Q: What does PET-OMat-S (machine-learned potential) give for InGa2Sb3 (Imm2)?
A: The elastic Debye temperature θ_D is 218.4 K.

Task: estimate the r2SCAN result for ZrTaC2 (P4/mmm).
Answer: elastic Debye temperature θ_D 649.9 K